First-principles data

Q: What does r2SCAN give for rhombohedral I5 In4 Tl1 (R3̄m)?
A: The a-axis lattice constant is 4.945 angstrom and the c is 60.52 angstrom.

Task: estimate the r2SCAN result for tungsten at the tantalum position (W_Ta) in monoclinic Hf1 Si6 Ta1 Zr1 (P2) (sublattice concentration 1/4).
Answer: a-axis lattice constant 4.864 angstrom, unit-cell parameter b 6.734 angstrom, c 4.897 angstrom, average of the 10 shortest interatomic distances from the doping site 2.732 angstrom and relative variation of the volume per atom -0.694 %